Simulation summary

Crystal & Space group & System & Functional & Remark & Principal ¹¹⁹Sn hyperfine value (smallest in size) [MHz] & Principal ¹¹⁹Sn hyperfine value (middle in size) [MHz] & Principal ¹¹⁹Sn hyperfine value (largest in size) [MHz] \\
\hline
rutile SnO₂ & P4₂/mnm, #136 & O vacancy defect paired with a substitutional Al impurity at the Sn site, charge +2, spin 1/2, about Cs symmetry, nucleus: Sn with 6 O at 2.02 to 2.24 Å, 2.24 Å from the atom with the most spin & HSE06 & the isotropic part lacks core polarization & 90.3 & 94.8 & 110 \\